Computed values

When TiV2 (P63/mmc) is calculated with MEAM (force field), the isotropic shear modulus μ (Hill approximation) is 61.33 GPa, the Young's modulus (Voigt–Reuss–Hill average) is 162.5 GPa, the elastic stiffness constant C11 is 238.0 GPa, the elastic stiffness constant C12 is 114.5 GPa, the elastic stiffness constant C13 is 109.5 GPa and the elastic stiffness constant C33 is 248.5 GPa.
When SrCuTaS4 (P21/m) is calculated with DFT-PBEsol, the isotropic shear modulus μ (Hill approximation) is 7.69 GPa, the Young's modulus (Voigt–Reuss–Hill average) is 20.29 GPa, the VRH Poisson's ratio is 0.318, the polycrystalline longitudinal sound velocity is 2.574 km s⁻¹ and the polycrystalline shear wave velocity is 1.328 km s⁻¹.
We ran PET-OMat-S (machine-learned potential) on NbCrMo4 (P2/m) and found that its isotropic shear modulus μ (Hill approximation) is 94.32 GPa, its Young's modulus (Voigt–Reuss–Hill average) is 248.9 GPa, its VRH Poisson's ratio is 0.319, its polycrystalline longitudinal sound velocity is 6.138 km s⁻¹, its polycrystalline shear wave velocity is 3.162 km s⁻¹ and its Debye temperature from elastic constants is 422.7 K.
When Sc2Zr2Se5S (Pm) is calculated with SevenNet-0 (machine-learned potential), the isotropic shear modulus μ (Hill approximation) is 23.26 GPa, the Young's modulus (Voigt–Reuss–Hill average) is 55.49 GPa, the highest Γ-point phonon frequency of the simulation cell is 258.1 1/cm, the excess enthalpy over a mechanical mixture of P-6c2 ScZrSe3 and P-6c2 ScZrS3 is 0.597 meV/atom, the VRH Poisson's ratio is 0.193 and the polycrystalline longitudinal sound velocity is 3.583 km s⁻¹.
We ran PET-OMAD-S (machine-learned potential) on Rb2KCu3P2 (R-3m) and found that its isotropic shear modulus μ (Hill approximation) is 7.36 GPa, its Young's modulus (Voigt–Reuss–Hill average) is 20.10 GPa, its elastic stiffness constant C11 is 37.21 GPa, its elastic stiffness constant C12 is 11.96 GPa, its elastic stiffness constant C13 is 20.73 GPa and its elastic stiffness constant C33 is 50.70 GPa.
We ran r²SCAN+D3(BJ) on GaTe (R-3m) and found that its isotropic shear modulus μ (Hill approximation) is 17.02 GPa, its Young's modulus (Voigt–Reuss–Hill average) is 41.76 GPa, its elastic stiffness constant C11 is 77.52 GPa, its elastic stiffness constant C12 is 20.08 GPa, its elastic stiffness constant C13 is 8.46 GPa and its elastic stiffness constant C33 is 29.39 GPa.
We ran rVV10 on ZrSnSe4 (P21/m) and found that its isotropic shear modulus μ (Hill approximation) is 17.44 GPa, its Young's modulus (Voigt–Reuss–Hill average) is 44.39 GPa and its VRH Poisson's ratio is 0.273.
When Co5Ga4Ge (P4/mmm) is calculated with DFT-r2SCAN (remark: doubtful), the isotropic shear modulus μ (Hill approximation) is 69.53 GPa, the Young's modulus (Voigt–Reuss–Hill average) is 185.1 GPa, the elastic stiffness constant C11 is 245.9 GPa, the elastic stiffness constant C12 is 151.2 GPa, the elastic stiffness constant C13 is 149.2 GPa and the elastic stiffness constant C33 is 252.9 GPa.
When Y6In2NO (Fm-3m) is calculated with SevenNet-l3i5 (machine-learned potential), the isotropic shear modulus μ (Hill approximation) is 35.38 GPa, the Young's modulus (Voigt–Reuss–Hill average) is 93.12 GPa, the elastic stiffness constant C11 is 126.5 GPa, the elastic stiffness constant C12 is 63.23 GPa, the elastic stiffness constant C44 is 38.11 GPa and the VRH Poisson's ratio is 0.316.
We ran PET-OMat-S (machine-learned potential) on ordered Pt2Al2.5In0.5 (Cm) and found that its isotropic shear modulus μ (Hill approximation) is 61.92 GPa, its Young's modulus (Voigt–Reuss–Hill average) is 162.2 GPa, its highest Γ-point phonon frequency of the simulation cell is 360.5 1/cm, its excess enthalpy over a mechanical mixture of P-3m1 Pt2In3 and P-3m1 Pt2Al3 is 29.20 meV/atom, its VRH Poisson's ratio is 0.310 and its polycrystalline longitudinal sound velocity is 4.727 km s⁻¹.
We ran SevenNet-0 (machine-learned potential) on SnGe4CSi2 (P1) and found that its isotropic shear modulus μ (Hill approximation) is 21.41 GPa, its Young's modulus (Voigt–Reuss–Hill average) is 58.11 GPa, its highest Γ-point phonon frequency of the simulation cell is 658.1 1/cm, its excess enthalpy over a mechanical mixture of I-4 SnGe5Si2 and I-4 SnC5Si2 is 110.0 meV/atom, its VRH Poisson's ratio is 0.357 and its empirical-model Hv is 3.232 GPa.
When AgCu5 (P4/mmm) is calculated with EAM (force field), the isotropic shear modulus μ (Hill approximation) is 48.01 GPa, the Young's modulus (Voigt–Reuss–Hill average) is 129.4 GPa, the elastic stiffness constant C11 is 236.7 GPa, the elastic stiffness constant C12 is 81.96 GPa, the elastic stiffness constant C13 is 124.4 GPa and the elastic stiffness constant C33 is 154.4 GPa.
When MgS (I-43m) is calculated with DFT-HSE06, the isotropic shear modulus μ (Hill approximation) is 11.40 GPa, the Young's modulus (Voigt–Reuss–Hill average) is 31.50 GPa, the elastic stiffness constant C11 is 49.57 GPa, the elastic stiffness constant C12 is 41.63 GPa, the elastic stiffness constant C44 is 22.30 GPa and the VRH Poisson's ratio is 0.381.
When SrPd2P4 (I4/mmm) is calculated with PET-OMAD-S (machine-learned potential), the isotropic shear modulus μ (Hill approximation) is 40.69 GPa, the Young's modulus (Voigt–Reuss–Hill average) is 107.8 GPa, the elastic stiffness constant C11 is 184.7 GPa, the elastic stiffness constant C12 is 58.13 GPa, the elastic stiffness constant C13 is 71.29 GPa and the elastic stiffness constant C33 is 153.4 GPa.
We ran MACE-MPA-0 (machine-learned potential) on LaSc2Al3 (P4/mmm) and found that its isotropic shear modulus μ (Hill approximation) is 34.43 GPa, its Young's modulus (Voigt–Reuss–Hill average) is 88.28 GPa, its elastic stiffness constant C11 is 81.66 GPa, its elastic stiffness constant C12 is 55.37 GPa, its elastic stiffness constant C13 is 61.10 GPa and its elastic stiffness constant C33 is 92.49 GPa.
When SrAgAuSiTe3Se (P1) is calculated with PET-OMat-S (machine-learned potential), the isotropic shear modulus μ (Hill approximation) is 7.76 GPa, the Young's modulus (Voigt–Reuss–Hill average) is 20.52 GPa, the highest Γ-point phonon frequency of the simulation cell is 381.8 1/cm, the VRH Poisson's ratio is 0.322, the polycrystalline longitudinal sound velocity is 2.253 km s⁻¹ and the polycrystalline shear wave velocity is 1.154 km s⁻¹.
We ran EAM (force field) on Pt4Ni5 (I4/mmm) and found that its isotropic shear modulus μ (Hill approximation) is 56.55 GPa, its Young's modulus (Voigt–Reuss–Hill average) is 155.4 GPa, its elastic stiffness constant C11 is 301.3 GPa, its elastic stiffness constant C12 is 127.5 GPa, its elastic stiffness constant C13 is 181.8 GPa and its elastic stiffness constant C33 is 261.1 GPa.
When Ta4Nb4Pb (Imm2) is calculated with SevenNet-0 (machine-learned potential), the isotropic shear modulus μ (Hill approximation) is 19.17 GPa, the Young's modulus (Voigt–Reuss–Hill average) is 55.24 GPa, the highest Γ-point phonon frequency of the simulation cell is 168.9 1/cm, the excess enthalpy over a mechanical mixture of I4/mmm Nb8Pb and I4/mmm Ta8Pb is -14.30 meV/atom, the VRH Poisson's ratio is 0.441 and the polycrystalline longitudinal sound velocity is 3.763 km s⁻¹.
We ran PET-OMAD-S+D3(BJ) (machine-learned potential) on MgHgPb2P4 (I-4) and found that its isotropic shear modulus μ (Hill approximation) is 20.65 GPa, its Young's modulus (Voigt–Reuss–Hill average) is 55.36 GPa, its elastic stiffness constant C11 is 73.68 GPa, its elastic stiffness constant C12 is 50.68 GPa, its elastic stiffness constant C13 is 49.09 GPa and its elastic stiffness constant C33 is 75.59 GPa.
When Ba2Ca2Sn2As3P (Cm) is calculated with MACE-MPA-0 (machine-learned potential), the isotropic shear modulus μ (Hill approximation) is 16.82 GPa, the Young's modulus (Voigt–Reuss–Hill average) is 43.49 GPa, the highest Γ-point phonon frequency of the simulation cell is 221.5 1/cm, the excess enthalpy over a mechanical mixture of Cmc21 BaCaSnAs2 and Cmc21 BaCaSnP2 is 6.529 meV/atom, the VRH Poisson's ratio is 0.293 and the polycrystalline longitudinal sound velocity is 3.523 km s⁻¹.
We ran PET-OMat-S (machine-learned potential) on La2YMn4Sn4 (Immm) (remark: not the ground state) and found that its isotropic shear modulus μ (Hill approximation) is 31.45 GPa, its Young's modulus (Voigt–Reuss–Hill average) is 79.64 GPa, its highest Γ-point phonon frequency of the simulation cell is 198.3 1/cm, its excess enthalpy over a mechanical mixture of Immm La3Mn4Sn4 and Immm Y3Mn4Sn4 is 1.533 meV/atom, its VRH Poisson's ratio is 0.266 and its polycrystalline longitudinal sound velocity is 3.803 km s⁻¹.
When In7GaSe5S3 (P3m1) is calculated with rVV10, the isotropic shear modulus μ (Hill approximation) is 13.60 GPa, the Young's modulus (Voigt–Reuss–Hill average) is 35.30 GPa, the elastic stiffness constant C11 is 62.88 GPa, the elastic stiffness constant C12 is 21.29 GPa and the elastic stiffness constant C13 is 15.34 GPa.
When Mo6NiRh (Pm-3) is calculated with PET-OMat-S (machine-learned potential), the isotropic shear modulus μ (Hill approximation) is 78.80 GPa, the Young's modulus (Voigt–Reuss–Hill average) is 213.1 GPa, the highest Γ-point phonon frequency of the simulation cell is 271.0 1/cm, the excess enthalpy over a mechanical mixture of Pm-3n Mo3Rh and Pm-3n Mo3Ni is -1.772 meV/atom, the VRH Poisson's ratio is 0.352 and the polycrystalline longitudinal sound velocity is 5.803 km s⁻¹.
We ran MACE-MPA-0+D3(BJ) (machine-learned potential) on Mg4AlGa3S10 (Cm) and found that its isotropic shear modulus μ (Hill approximation) is 27.53 GPa, its Young's modulus (Voigt–Reuss–Hill average) is 69.79 GPa, its highest Γ-point phonon frequency of the simulation cell is 536.9 1/cm, its excess enthalpy over a mechanical mixture of P-3m1 Mg2Ga2S5 and P-3m1 Mg2Al2S5 is -2.081 meV/atom and its VRH Poisson's ratio is 0.268.
We ran SevenNet-0 (machine-learned potential) on SiCO4 (P1) and found that its isotropic shear modulus μ (Hill approximation) is 36.23 GPa, its Young's modulus (Voigt–Reuss–Hill average) is 90.28 GPa, its highest Γ-point phonon frequency of the simulation cell is 1172 1/cm, its excess enthalpy over a mechanical mixture of P1 SiO2 and P1 CO2 is 20.71 meV/atom, its VRH Poisson's ratio is 0.246 and its polycrystalline longitudinal sound velocity is 6.775 km s⁻¹.
We ran DFT-r2SCAN on WNiIrCo (Ama2) (remark: doubtful) and found that its isotropic shear modulus μ (Hill approximation) is 130.2 GPa, its Young's modulus (Voigt–Reuss–Hill average) is 340.0 GPa, its highest Γ-point phonon frequency of the simulation cell is 259.6 1/cm, its VRH Poisson's ratio is 0.305, its polycrystalline longitudinal sound velocity is 5.378 km s⁻¹ and its polycrystalline shear wave velocity is 2.848 km s⁻¹.
When Ge4SnSiN8 (R3m) is calculated with SevenNet-0 (machine-learned potential), the isotropic shear modulus μ (Hill approximation) is 116.2 GPa, the Young's modulus (Voigt–Reuss–Hill average) is 295.5 GPa, the elastic stiffness constant C11 is 391.1 GPa, the elastic stiffness constant C12 is 145.0 GPa, the elastic stiffness constant C13 is 115.3 GPa and the elastic stiffness constant C33 is 409.2 GPa.
We ran DFT-PBEsol on LiCu2TaSe3S (Cm) and found that its isotropic shear modulus μ (Hill approximation) is 12.94 GPa, its Young's modulus (Voigt–Reuss–Hill average) is 32.75 GPa, its highest Γ-point phonon frequency of the simulation cell is 417.0 1/cm, its excess enthalpy over a mechanical mixture of P-42m LiCu2TaSe4 and P-42m LiCu2TaS4 is -2.521 meV/atom, its VRH Poisson's ratio is 0.266 and its polycrystalline longitudinal sound velocity is 2.815 km s⁻¹.
When MoWS2Se2 (P2/m) is calculated with PET-OMat-S+D3(BJ) (machine-learned potential), the isotropic shear modulus μ (Hill approximation) is 37.23 GPa, the Young's modulus (Voigt–Reuss–Hill average) is 92.11 GPa, the highest Γ-point phonon frequency of the simulation cell is 426.6 1/cm, the excess enthalpy over a mechanical mixture of Pnnm WSSe and Pnnm MoSSe is 0.899 meV/atom and the VRH Poisson's ratio is 0.237.
We ran MACE-MPA-0 (machine-learned potential) on HfTi2Se (Cmcm) and found that its isotropic shear modulus μ (Hill approximation) is 55.20 GPa, its Young's modulus (Voigt–Reuss–Hill average) is 147.4 GPa, its VRH Poisson's ratio is 0.335, its polycrystalline longitudinal sound velocity is 5.183 km s⁻¹, its polycrystalline shear wave velocity is 2.580 km s⁻¹ and its Debye temperature from elastic constants is 330.9 K.
We ran r²SCAN+rVV10 on LiMnCl3 (R-3) and found that its isotropic shear modulus μ (Hill approximation) is 16.75 GPa, its Young's modulus (Voigt–Reuss–Hill average) is 43.72 GPa, its elastic stiffness constant C11 is 62.72 GPa, its elastic stiffness constant C12 is 27.80 GPa, its elastic stiffness constant C13 is 23.69 GPa and its elastic stiffness constant C33 is 61.45 GPa.
When Cs4MgP2 (R-3m) is calculated with PET-OMAD-S+D3(BJ) (machine-learned potential), the isotropic shear modulus μ (Hill approximation) is 6.29 GPa, the Young's modulus (Voigt–Reuss–Hill average) is 16.63 GPa, the elastic stiffness constant C11 is 25.50 GPa, the elastic stiffness constant C12 is 10.51 GPa, the elastic stiffness constant C13 is 9.04 GPa and the elastic stiffness constant C33 is 31.61 GPa.